formula  space group  case  method  remark  result
wurtzite GaN  P6₃mc, no. 186  Al_Ga–Ca_Ga center, charge +1, spin 1, about C1 symmetry, nucleus: Ga with 4 N at 1.91 to 1.98 Å, 4.07 Å from the atom with the most spin  DD-PBE0 on HSE06 geometries  -  ⁶⁹Ga quadrupolar coupling constant C_Q 23.3 MHz; ∫(ρ↑ − ρ↓) dV over the atom's Voronoi cell -0.004 electrons
substitutional Ni on a Si site at the C54 TiSi₂(001)/bilayer graphene coincidence interface  -  0.59 nm² per solute atom, 1:4 surface-cell supercell match, 0.1° in-plane twist, strain of -2.8% and -3.4% applied to graphene, a < b < c  r2SCAN+rVV10  the same calculation in r2SCAN missed its lab check; an idealized interface, with no sites tried inside the graphene; the fracture surfaces are metastable  free-surface minus interface segregation energy per solute atom (Rice-Wang, negative = embrittling), with the solute on the TiSi₂ fracture surface -0.02 eV; change in ideal work of separation per unit area on solute segregation, solute remaining on the TiSi₂ surface -0.01 J m-2
non-crystalline Ga-Zn oxide of metal composition Ga:Zn = 1:1  -  O atom (neighbours Ga at 1.82 Å (which has 4 O), Zn at 1.89 Å (3 O), Ga at 1.89 Å (4 O); 2.89 Å from the defect) at an O vacancy (charge +2; the missing O was bonded to 2 Ga and 2 Zn; nearest metals Ga at 1.9 Å, Zn at 2.2 Å, Zn at 2.3 Å, Ga at 3.3 Å and Zn at 3.6 Å)  r2SCAN with a full core hole  such values missed their lab check; a learned potential made the glass; includes a lasting rearrangement of the glass  O K-edge absorption onset shift relative to the same atom without the defect -0.02 eV; O K-edge absorption centroid shift relative to the same atom without the defect -0.21 eV
cell of 16 MgO formula units in the NaCl structure with 4 Be substituting for Mg  -  (001) thin film clamped to the NbN substrate lattice, modeled by one SQS in space group P1  r2SCAN+rVV10  not checked against measurements; the rock-salt cell is far from its ideal form  CBM Be fraction 0.07
underdense amorphous InGaZnO₄ of density 5.24 g/cm³  -  O atom (neighbours Ga at 1.83 Å (which has 4 O), Zn at 1.88 Å (2 O), In at 2.14 Å (5 O); 2.95 Å from the defect) at an O vacancy holding one H (charge 0; as H on metal; the missing O was bonded to 2 In, 1 Ga and 1 Zn; nearest metals Zn at 1.7 Å, Ga at 1.9 Å, In at 2.3 Å, In at 2.6 Å and In at 3.9 Å)  HSE06 on r2SCAN geometries  not checked against measurements; a learned potential made the glass; this form is never the stable one in HSE06  A_iso(¹⁷O) -9.6 MHz; smallest-magnitude principal value of the ¹⁷O hyperfine tensor -3.9 MHz; oxygen-17 principal hyperfine parameter A of intermediate magnitude -4.1 MHz; principal ¹⁷O HFCC (largest in magnitude) -20.9 MHz
polar orthorhombic (Pca21) ZrO2 with Mg on 3.12% of the cation sites and Nb on 6.25% of the cation sites  -  stress-free, one quasi-random Zr29Nb2MgO64 cell, uniform polarization reversal with the polar and spacer layers swapping roles  DFT-LDA  not checked against measurements  E_reversed − E_initial (dopants fixed in place) -1.3 meV per formula unit; P_s along c (ΔP/2) 56.5 μC/cm2
amorphous InGaZnO_x (In/Ga/Zn molar ratio 3/2/1)  -  O atom (bonded to 1 In and 2 Ga; 3.84 Å from the defect) at an O vacancy holding one H (charge -1; as H on metal; the missing O was bonded to 1 In, 1 Ga and 1 Zn; nearest metals In at 1.7 Å, Ga at 1.8 Å, Ga at 2.7 Å, Ga at 3.1 Å and In at 3.7 Å)  r2SCAN meta-GGA  not checked against measurements; a learned potential made the glass; metals trap two of the electrons, and in HSE06 such forms are almost never as stable as charge +1; includes a lasting rearrangement of the glass; without the cell's charged background, about 0.2 eV higher per unit of positive charge; with the core hole its sign may differ  initial-state O 1s core-level binding energy shift relative to the O average in the defect-free film 0.22 eV; initial-state O 1s core-level binding energy shift relative to the same atom in the defect-free structure 0.03 eV
Ca and Si co-doped wurtzite AlN (16.7% and 16.7% of cation sites, respectively)  -  biaxially strained (+1%) (0001) film, single Al₃₂Ca₈Si₈N₄₈ SQS, coherent polarization reversal through the layered hexagonal phase  HSE06 on r2SCAN+rVV10 geometries  not checked against measurements  ferroelectric switching barrier 425.6 meV per formula unit
CH₂CHCCCHCHC* + O* → CHCHCCCHCHC* + OH* on Ir(100)  -  -  optB88-vdW//rev-vdW-DF2  the same calculation in rev-vdW-DF2 missed its lab check  barrier height from the separately adsorbed reactants 1.17 eV
Si interstitial in a-Pd₈₀Si₂₀  -  initially placed in the largest voids and relaxed, averaged over sites  PBEsol on r2SCAN geometries  not checked against measurements; a learned potential made the glass; some hops end in hardly any well  saddle-point solution energy of the lowest-barrier hop vs. bulk Si -0.80 eV
Mn diffusion along the Σ27 (115)[1-10] symmetric tilt grain boundary in fcc Cu  -  -  DFT (PBEsol)  the same calculation in r2SCAN missed its lab check; may depend on the cell's width  activation energy difference relative to bulk diffusion, along the easiest direction -0.31 eV; activation energy in the easiest direction minus the bulk value, plus the segregation energy -0.49 eV
an O vacancy near the interface of orthorhombic HfO2(100) on amorphous Al2O3  -  3.9 Å into the amorphous Al2O3 from interface 2, at a site bonded to 3 Al  HSE06 hybrid DFT  one site in one model  spin-only total magnetic moment of the supercell, charge state +1 1 Bohr magnetons; smallest Al-Al interatomic distance across the vacant site (charge state +1) 2.83 Å; max. Hirshfeld spin per atom (Al, q = +1) 0.20 Bohr magnetons
amorphous InGaZnO_x (In/Ga/Zn molar ratio 1/4/1)  -  O atom (bonded to 2 In and 2 Zn; 2.97 Å from the defect) at interstitial H (charge -1; as a hydroxyl; nearest metals Ga at 2.4 Å, In at 2.4 Å, Ga at 2.5 Å, Zn at 2.6 Å and Ga at 2.7 Å)  LAK on r2SCAN geometries  such values missed their lab check; a learned potential made the glass; metals trap two of the electrons, and in HSE06 such forms are almost never as stable as charge +1  ¹⁷O quadrupole coupling constant (C_Q) 2.33 MHz
tetragonal CuAl₂ intermetallic  I4/mcm, no. 140  Ti_Al + N_i defect complex, θ structure, 96-site cell, d = 4.54 Å, no host atom neighbouring both, N with 4 Al neighbours  r2SCAN meta-GGA  -  nearest N–Al separation 1.89 Å
m-HfO₂  -  Sr_Hf center, charge -1, spin 1/2, about C1 symmetry, nucleus: O with 2 Hf at 2.02 to 2.09 Å, 1 O at 2.09 Å and 1 Sr at 2.38 Å, with the most spin  HSE06 hybrid DFT  this charge is never the stable one  p-projected spin magnetization within the atom's PAW sphere 0.482 electrons
β-Ga₂O₃  -  Al_Ga–Ti_Ga center, charge 0, spin 1/2, on the Ga site with 6 O at a mean 2.00 Å and the Ga site with 6 O at a mean 2.00 Å, about C1 symmetry, nucleus: Ga with 4 O at 1.82 to 1.86 Å, 3.33 Å from the atom with the most spin  r2SCAN on HSE06 geometries  -  ⁶⁹Ga quadrupolar coupling constant C_Q 14.8 MHz; ∫(ρ↑ − ρ↓) dV over the atom's Voronoi cell 0.003 electrons
amorphous In-Ga oxide (In:Ga = 1:5)  -  O atom (bonded to 1 In and 2 Ga; 2.34 Å from the defect) at an O vacancy (charge +2; the missing O was bonded to 1 In and 2 Ga; nearest metals Ga at 2.4 Å, Ga at 2.6 Å, In at 2.6 Å, In at 3.0 Å and Ga at 3.1 Å)  r2SCAN meta-GGA  such values missed their lab check; a learned potential made the glass; includes a lasting rearrangement of the glass  ¹⁷O quadrupole coupling constant (C_Q) 6.64 MHz; quadrupolar asymmetry parameter η_Q 0.52
bare bixbyite In2O3(111)  -  C atom (bonded to 3 H and N; 1.5 Å above the adsorbate-free surface's top heavy atom; one of 2 alike) of intact adsorbed Hf(NEtMe)4, coverage 0.56 per nm²  HSE06 ΔSCF on r2SCAN+rVV10 geometries  not checked against measurements  C 1s CLS referenced to C bonded to 3 H and N in free Hf(NMeEt)4, average of 4 like atoms 0.19 eV
hexagonal Os  P6₃/mmc, no. 194  Fᵢ migration, along the slowest direction, in the (001) plane  r2SCAN + harmonic transition-state theory  not checked against measurements; most of the impurity would be trapped at vacancies, so a measured diffusivity would be lower; reaching this path from the most stable site may cost more  common logarithm of the diffusion constant in m² s⁻¹ at 100 °C -25.9; common logarithm of the diffusion constant in m² s⁻¹ at 400 °C -17.2; common logarithm of the diffusion constant in m² s⁻¹ at 800 °C -13.1; effective activation energy of diffusivity, −k_B d(ln D)/d(1/T), at 400 °C 1.45 eV; log10 of the diffusion pre-exponential factor D_0 (m²/s) at 400 °C -6.3
bare monoclinic-phase ZrO₂ (1̄11) substrate  -  C atom (bonded to 3 H and C; one of 4 alike) of intact adsorbed SiH2(NEt2)2, adsorbed at an areal density of 0.75/nm²  r2SCAN on r2SCAN+rVV10 geometries  -  Bader charge on C in the ground state 0.00 e; final-state partial charge on C from Bader analysis, including the charge of the core hole -1.11 e; ΔN_Bader of the adsorbate (core-hole state minus ground state, overestimates charge transfer) 0.10; spread of initial-state C 1s binding-energy shifts over like sites (maximum minus minimum) 0.23 eV
Al-site Ag at the [11̄0] symmetric tilt Σ3 (111) grain boundary in CsCl-type IrAl  -  1 solute atom per 0.62 nm²  RPBE  not checked against measurements  energy change on moving the solute from a substitutional site in bulk IrAl to the most stable segregation site -0.51 eV
gas-phase reaction Al(CH3CH(CH3)O)(CH3)2 + SiCl(OSiH3)3 → Al(CH3)2Cl + Si(OSiH3)3(OCH(CH3)2)  -  second reactant: a molecular model of a chloride; surface modeled: silica  transition-state theory with Eckart tunneling on ωB97M-V//ωB97X-D3(BJ)  not checked against measurements; overstated, as the saddle lies below the reactants  decadic logarithm of the reaction rate constant in cm³ per molecule per second at 100 °C in the high-pressure limit -14.5; decadic logarithm of the reaction rate constant in cm³ per molecule per second at 200 °C in the high-pressure limit -15.2; decadic logarithm of the reaction rate constant in cm³ per molecule per second at 300 °C in the high-pressure limit -15.6; decadic logarithm of the reaction rate constant in cm³ per molecule per second at 400 °C in the high-pressure limit -15.8
cubic calcium oxide CaO  Fm3̄m, no. 225  sheared along [112̄] on (111), cell otherwise free to relax  r2SCAN meta-GGA  past the first instability in r2SCAN; on a coarse k-mesh that may miss the band edges  E_g at the highest stress reached with r2SCAN 2.57 eV
wz-GaN with a cation-site Cr concentration of 25%  -  no applied stress, one SQS realization with cell contents Ga₃₆Cr₁₂N₄₈  r2SCAN+rVV10  -  V per cation 22.75 Å3; ratio of the c to the a lattice parameter 1.616; mean dimensionless internal parameter, u 0.3782; net cell spin moment with initial moments aligned parallel 36 Bohr magnetons
cubic niobium carbide NbC  Fm3̄m, no. 225  Hf_Nb center  PBEsol on r2SCAN geometries  not checked against measurements; the ideal crystal is unstable in this method  dissolution energy of Hf with elemental bulk Hf and Nb as reference states -0.82 eV
substitutional Rh at the Co site 0.2 Å below the Al/Co-terminated CoAl(110) surface  -  -  rev-vdW-DF2  -  h_Rh above the clean-surface top atomic plane -0.11 Å; shift of Rh from its lattice site 0.09 Å; distance between Rh and the closest Al atom 2.47 Å; distance between Rh and the closest Co atom 2.85 Å; AIM atomic charge q_Rh -2.18 e; maximum host-atom displacement 0.06 Å
beta-Si₃N₄  -  C_Si–Ti_Si center, net magnetization 0 μB (q = -2), 1 μB (q = -3), metastable geometry for q = -2  DD-r2SCAN  it has rearranged away from the named sites; such values missed their lab check  lattice relaxation energy in charge state -2, starting from the relaxed structure of charge state -3 0.74 eV; Huang–Rhys factor in charge state -2, starting from the geometry of charge state -3 10; accepting-mode phonon energy ħΩ for charge state -2, along the -2/-3 configuration coordinate 61 meV; lattice relaxation energy in charge state -3, starting from the relaxed structure of charge state -2 0.76 eV; Huang–Rhys factor in charge state -3, starting from the geometry of charge state -2 11; accepting-mode phonon energy ħΩ for charge state -3, along the -2/-3 configuration coordinate 58 meV
F⁻-mediated splitting of SnF₃-OSn(OH)₃ (SnO₂ model cluster) at its Sn–O bond under aqueous conditions  -  3 additional explicit waters, etchant concentration 1 mol/L, via initial coordination of the entering group to the metal  r2SCAN-D4/SMD//B3LYP-D4  this method missed its lab check; no saddle was found, so a constrained structure stands in for it; includes the metal's uptake of water; the metal may hold too few waters; forms with a further bridge, which can be much lower, were left out  Gibbs free energy of TS2 (Sn–O bond cleavage) relative to the separated reactants at 25 °C -134.1 kJ/mol
gaseous Ti(tBu)(OMe)3  -  name: (tert-butyl)trimethoxotitanium  ωB97X-D3(BJ)  -  titanium–carbon distance (centre to ligand) 2.075 Å; titanium–oxygen distance (centre to ligand) 1.792 Å; C–Ti–O interatomic angle 104 degrees; bond angle ∠(O–Ti–O) 114 degrees
amorphous In-Zn oxide (In:Zn = 1:1)  -  In atom (bonded to 5 O at 2.03 to 2.54 Å), defect-free, quenched sample 5  HSE06 on r2SCAN geometries  such values missed their lab check, which had only other elements; a learned potential made the glass  nuclear quadrupole interaction constant C_Q(¹¹⁵In) 381 MHz
rock salt GaN with Li on 2.08% of the cation sites and Si on 4.17% of the cation sites  -  stress-free, one quasi-random Ga45Si2LiN48 cell  r2SCAN+rVV10  -  effective coordination number of gallium 5.9; mean bond length at Ga sites 2.099 Å; effective coordination number of lithium 6.0; mean bond length at Li sites 2.209 Å; effective coordination number of silicon 6.0; mean bond length at Si sites 1.950 Å
cubic nickel silicide Ni₃Si  Pm3̄m, no. 221  Arᵢ center, Ar kicks one Si atom off its site and occupies it, Ar pressure of 1 bar, assuming no compound formation  PBEsol on rescaled r2SCAN geometries  not checked against measurements; the lowest interstitial has a host atom off its site, which may take a high barrier to reach; in the undisturbed crystal it would dissolve less, bind to vacancies more strongly and perhaps move faster; the small cell strains the interstitial, raising its energy  log₁₀ solubility of Ar (Ar/host atomic ratio) at 100 °C -162.3; log₁₀ solubility of Ar (Ar/host atomic ratio) at 400 °C -92.4; log₁₀ solubility of Ar (Ar/host atomic ratio) at 800 °C -59.9